DFT results

Ni2AgGe (P4/mmm) by r2SCAN meta-GGA → volume per atom 13 Å^3/atom
HfSn2O6 (P-31m) by vdW-DF3-opt1 → lowest Γ-point phonon frequency excluding acoustic modes (imaginary reported as negative) 95.28 cm⁻¹